Simulation summary

the aqueous cleavage of the Si-O bond of Si(OSi(OH)3)2(OH)-OSi(OH)3 (a cluster model of SiO2) by acid hydrolysis with H3O⁺, 3 further explicit waters, etchant at 1 mol/L, associative path by B3LYP-D4/C-PCM (remark: this method missed its lab check; probably too high, as the hydronium must stay beside the bond) -> ΔG(lower → upper point) at T = 25 °C using the barrier-determining pair from ωB97M-V 89.5 kJ mol⁻¹
individual cobalt atom adsorbed on TiN(111) with a full fluorine adlayer continuing the nitrogen sublattice, no reaction with the surface by RPBE (remark: the same calculation in r2SCAN+rVV10 missed its lab check; rests on an intact structure that is metastable against reacting with the surface; an idealized termination) -> energy required to remove the adatom from the surface to vacuum as a free atom 0.76 eV
monoclinic HfO2 (P21/c, monoclinic), S replacing O (S(O)), 3-fold Hf-coordinated O site, mean distance 2.08 Å, total magnetic moment 1 μB for q = +5 and 0 μB for q = +4 by DD-r2SCAN (remark: it has rearranged away from the named sites; one charge is never the lowest (negative U); the same atoms are lower as another defect; an unsure charge correction; the host itself traps this carrier about as well) -> E(5+/4+) - E_VBM 0.72 eV, E_CBM - E(5+/4+) 5.86 eV
1T-Nb2CS2, r²SCAN geometry by HSE06 (remark: without dispersion, so weakly bound layers or chains may lie too far apart) -> Sharvin conductance per unit area through the (0001) plane 0.0756 ×10¹⁵ S/m², Sharvin conductance per unit area through the (10-10) plane 0.474 ×10¹⁵ S/m², Sharvin conductance per unit area through the (11-20) plane 0.482 ×10¹⁵ S/m², Sharvin conductance per unit area through the (10-11) plane 0.453 ×10¹⁵ S/m²
oxidative reaction of the HO2⁻ ion with the Ge–Ge linkage of GeH2(GeH3)–GeH3 (a molecular model of germanium) in aqueous medium, +3 explicit H2O, 1 M etchant, 1-step oxidation by ωB97M-V/SMD//B3LYP-D4 (remark: this method missed its lab check) -> electronic energy of the reactant complex relative to the isolated reactants -26.8 kJ mol⁻¹, electronic energy of the exit-channel complex relative to the separated-reactant asymptote -373.6 kJ mol⁻¹
amorphous InGaZnO4 of low density (4.75 g/cm³), O atom (bonded to 3 Ga at 1.85 to 1.94 Å), defect-free, quenched sample 1 by r2SCAN (remark: such values missed their lab check; a learned potential made the glass) -> C_Q(¹⁷O) 4.09 MHz, electric field gradient asymmetry parameter 0.42
gaseous Sb(NH2), name: amidoantimony by ωB97M-V//ωB97X-D3(BJ) (remark: a ground state's spin is unsure) -> Sb 5p character of the vertically ionized orbital 81 %, N 2p character of the vertically ionized orbital 17 %, r_rms (ionized orbital, vertical ionization) 1.8 Å
the first transition state in the aqueous cleavage of the Si-Si bond of Si(OH)3-SiH3 (a cluster model of silicon) by acid hydrolysis with H3O⁺, 3 further explicit waters, etchant at 1 mol/L, associative path; at this point: Si-O forms and H transfer by ωB97M-V/SMD//B3LYP-D4 -> Si-Si WBO (bond to leaving group) 0.91, partial charge on the central Si from IAO population analysis 1.50 e, IAO atomic charge on the departing Si atom 0.32 e, forming-bond Si–O Wiberg index 0.23
carbon-depositing step CC(O)CHC(C)O* → CC(O)CHCO* + C* on the (111) face of molybdenum by harmonic transition-state theory on r2SCAN+rVV10//rev-vdW-DF2 (remark: the same calculation in rev-vdW-DF2 missed its lab check on barriers) -> log₁₀ of the forward rate constant kf (s⁻¹) at 200 °C 3.8, log₁₀ of the forward rate constant kf (s⁻¹) at 300 °C 5.5, log₁₀ of the forward rate constant kf (s⁻¹) at 400 °C 6.7, lg(k_rev/s⁻¹) at 300 °C, site-normalised, unit coverages 3.3
diamond cubic Si, Ta in an interstitial position (Ta(i)), charge +2, spin 3/2, about Td symmetry, nucleus: Si with 4 Si at 2.34 to 2.44 Å and 1 Ta at 2.49 Å, 2.49 Å from the atom with the most spin, mean of 4 alike by PBEsol on HSE06 geometries (remark: sensitive to the k-mesh) -> spin density integrated over the atom's Voronoi cell 0.068 electrons
the aqueous cleavage of the Si-N bond of Si(NH2)3-N(SiH3)2 (a cluster model of silicon nitride) by H3PO4 with H3O⁺, 3 further explicit waters, etchant at 1 mol/L, its parts already together, associative path by LC-ωPBE-D3(BJ)/SMD//B3LYP-D4 (remark: this method missed its lab check; in ωB97M-V/SMD it lies below a neighboring minimum, so is no barrier from that side) -> ΔG‡(TS2, H transfer) measured from the separated reactants at 25 °C -98.5 kJ mol⁻¹, TS4 Gibbs energy ΔG referenced to the separate reactants at 25 °C (transfer of hydrogen) -143.0 kJ mol⁻¹
loss of H⁺ from the neutral complex [TiF(OH)3(H2O)2] to give [TiF(OH)4(H2O)]⁻ in water by r2SCAN-D4/SMD//B3LYP-D4 with 12 explicit outer waters (remark: the same calculation in ωB97M-V/SMD missed its lab check; the method's mean absolute error on like measurements is 2.6 log units) -> acid dissociation constant (pKa) at 25 °C 4.2